Computed values

formula & system & functional & remark & result \\
\hline
ZrO2 (polar orthorhombic Pca2₁) doped with Mn on 6.25% of the cation sublattice and charge-balanced by vacancies on 3.12% of O sites & unstressed, a single quasi-random Zr30Mn2O62 supercell, uniform P reversal in which polar and spacer layers trade places & GGA-PBEsol & the same calculation in r2SCAN+rVV10 missed its lab check; real films switch at far lower fields & intrinsic coercive field from the maximum slope of the switching path, forward 7.9 MV/cm; homogeneous-switching coercive field from the path's steepest slope, backward 3.2 MV/cm \\
the reaction SiBr3N(CH3)2* → SiBr2N(CH3)2* + Br* on Si-terminated C54-TiSi2(111) & - & harmonic transition-state theory on rev-vdW-DF2 & this method missed its lab check on barriers & log₁₀ of the forward rate constant k_f (s⁻¹) at 200 °C 7.5; log₁₀ of the forward rate constant k_f (s⁻¹) at 300 °C 8.4; log₁₀ of the forward rate constant k_f (s⁻¹) at 400 °C 9.1; base-10 logarithm of the per-site reverse rate constant in s⁻¹ at 300 °C and unit coverages -1.1; reactive sticking coefficient at 300 °C (log10) -4.0 \\